Simulation summary

With r²SCAN+rVV10, we obtain for a parallel bilayer of MoSe2 with its upper layer shifted 1/6 of the cell's long diagonal from AbA AbA stacking (under a vertical pressure of 8 GPa, sites lettered from the bottom, anions in capitals, AbA BcB is at 1/3) (remark: not checked against measurements) a generalised stacking-fault enthalpy measured from the AbA BcB registry of 198.55 meV per unit cell, an interlayer separation measured between the facing planes of atoms of 3.023 Å and a potential step (top vacuum minus bottom vacuum) of -27.4 mV.

Calculations on a Ga atom (bonded to 4 O at 1.81 to 1.95 Å) in a-InGaZnO4 model prepared by cooling at 3 K/ps (quenched structure 3, no defects) with r²SCAN with semicore states (remark: such values missed their lab check; a learned potential made the glass) yield a quadrupole interaction constant C_Q of the ⁷¹Ga nucleus of 18.7 MHz.

Calculations on the removal of one surface atom as Cu(g) on H-covered Cu(100) at a coverage of 15.8 H atoms/nm², starting from the clean surface (in-plane supercell area: 1.01 nm2) with rev-vdW-DF2//r²SCAN+rVV10 (remark: not checked against measurements; a rebuilt layer, which a real surface needn't reach; an upper bound) yield a ΔE_removal at the most favorable site found, with any ligands drawn from the surface of 3.41 eV.

Calculations on the Al-rich antiphase boundary on (1 0 1) with displacement vector 1/2[1 -1 0] in L12 Al3Li with r2SCAN yield an excess volume per area (against the perfect crystal with as many atoms) of 0.00 Å, a nearest-neighbor Li-Li distance (shortest) of 3.97 Å, a minimum Li-Al distance of 2.79 Å and a nearest-neighbor Al-Al distance (shortest) of 2.80 Å.

With HSE06 on r²SCAN geometries, we obtain for an O atom (neighbours Ga at 1.83 Å (which has 3 O), Zn at 2.10 Å (4 O), Ga at 2.11 Å (5 O), Zn at 2.11 Å (4 O); 3.21 Å from the defect) at an O vacancy (charge +1; the missing O was bonded to 3 Ga; nearest metals Ga at 1.5 Å, Ga at 2.0 Å, Ga at 2.9 Å, Zn at 3.4 Å and Ga at 3.5 Å) in a-Ga-Zn-O (cation ratio Ga:Zn = 2:1) (remark: a learned potential made the glass; this form is never the stable one in HSE06) an integrated s spin density within the atom's PAW sphere of 0.005 electrons and a p contribution to the atom's net spin in its projector augmented-wave (PAW) sphere of 0.096 electrons.

Calculations on SiI adsorbed on Mo(110) with r²SCAN+rVV10//rev-vdW-DF2 (remark: the same calculation in rev-vdW-DF2 missed its lab check) yield a formation energy taking SiH4(g), HI(g) and H2(g) as reference states of -2.68 eV.

With r²SCAN+rVV10//rev-vdW-DF2, we obtain for HCHO adsorbed on Al/Sc-terminated Al3Sc(111) (remark: the same calculation in rev-vdW-DF2 missed its lab check on binding energies) a harmonic Gibbs free energy of adsorption at 10 Pa and 200 °C of -1.11 eV, a harmonic Gibbs free energy of adsorption at 10 Pa and 300 °C of -0.85 eV and a harmonic Gibbs free energy of adsorption at 10 Pa and 400 °C of -0.59 eV.

Calculations on the cleavage of the Si-N bond in SiF3-N(SiH3)2 (a Si3N4 model cluster) by aqueous F⁻ (plus 3 explicit H2O, etchant conc. 1 M, proceeding associatively) with ωB97M-V/SMD//B3LYP-D4 (remark: this method missed its lab check) yield a ΔG(TS4) vs. separated reactants (Si–N cleavage, 25 °C) of -32.3 kJ mol⁻¹ and a ΔG of the product complex vs. separated reactants (25 °C) of -54.3 kJ mol⁻¹.

With RPBE//rev-vdW-DF2, we obtain for Al(acac)(CH3)2 adsorbed on Ru(10-11) (acac: acetylacetonate) (remark: the same calculation in rev-vdW-DF2 missed its lab check) an energy of adsorption (negative = exothermic) of -0.41 eV and a formation energy relative to Al(s), CH4(g), H2O(g) and H2(g) of 5.38 eV.

With RPBE//r²SCAN+rVV10, we obtain for the reaction La* + 3 F* + 2 Zn(C2H5)2(g) → La vacancy + LaF(C2H5)2(g) + 2 ZnF(C2H5)(g) at a top La atom (originally bonded to 9 F) on LaF3 (0001) surface (in-plane supercell area: 1.33 nm2) (remark: r2SCAN+rVV10 missed its lab check on which materials etch) an overall ΔE per removed atom of 6.10 eV.

With HSE06, we obtain for a near-interface Si dangling bond with three Si back-bonds at Al2O3/Si(001) (0.9 Å into the Si from interface 1, the upper (001) face of Si against Al2O3, total charge 0, reaction: Si-H + H′2 → Si-H′ + HH′) (remark: one path at one site in one model; more than one step, with one saddle converged; this method missed its lab check) an energy of the transition state with respect to a lone neutral passivated site and a free H2 molecule of 2.03 eV.

Calculations on polar orthorhombic (Pca21) ZrO2 with Ce on 12.5% of the cation sites ((111) film at 0% biaxial strain, one quasi-random Zr28Ce4O64 cell, single domain, axis 1 the long one and 3 along the polarization as counted from fluorite) with r²SCAN+rVV10 (remark: not checked against measurements) yield an elastic stiffness coefficient c11 (Voigt notation) of 348 GPa, an elastic stiffness coefficient c22 (Voigt notation) of 377 GPa, an elastic stiffness coefficient c33 (Voigt notation) of 369 GPa, an elastic stiffness coefficient c23 (Voigt notation) of 133 GPa, an elastic stiffness coefficient c13 (Voigt notation) of 115 GPa and an elastic stiffness coefficient c12 (Voigt notation) of 142 GPa.